DFT results

When a neutral Be-on-S antisite defect (site 1 of 3) in CdBe4S3Se2 (#160) (40-site supercell) is calculated with PBEsol (remark: doubtful), the cell spin magnetic moment is 2 Bohr magnetons.

We ran PET-OMAD-S (machine-learned potential) on Ga3AsSb2 (#44) and found that its average volume per atom is 26.5 A^3/atom.

We ran r²SCAN on alpha-quartz BeF2 (P3121) and found that its calculated Eg (direct) is 9.556 eV.

When the (11-20) facet of Pb3SSeTe (#156) (8.7 Å thick layer) is calculated with PBE, the valence band maximum below the vacuum level is 4.68 eV.